| compound | space group | case | theory | IP [eV] |
|---|---|---|---|---|
| KSbS2 | C2/c | (001) slab, 8.8 Å film | PBE0@PBE | 5.44 |
| TaAs | I41md | (100) slab, 6.9 Å film | LAK | 4.84 |
| BaLa2HfO6 | P21/c | (001) slab, 17.4 Å film | WC | 3.80 |
| rhombohedral Bi | - | (0001) slab, 3.9 Å film | DFT (PBE) | 4.65 |